Compound, Symmetry, System, expt., Functional, Remark, Result
α-sodium hydroxide, -, relaxed from Cmcm, "formation enthalpy -425 kJ/mol (rhombic, 298 K)", r²SCAN, -, E_form -1.46 eV per atom
CsCl-type AgSc, -, -, -, PBEsol, -, C44 51.55 GPa; ν_H 0.341; longitudinal sound velocity v_l (polycrystalline) 4.617 km/s; shear sound speed (polycrystalline) 2.268 km/s; θ_D^el 282.9 K
ordered Sr₀.₅Ca₀.₅ReBi₂, P4mm, constrained to the SrCaMn₂Bi₄ lattice, -, LDA, doubtful, DOS near E_F (about ±0.2 eV) 0.777 states/eV per atom
Zr4C3Si, P63/mmc, -, -, PET-MAD-S 1.6 (machine-learned potential), -, bulk modulus B 171 GPa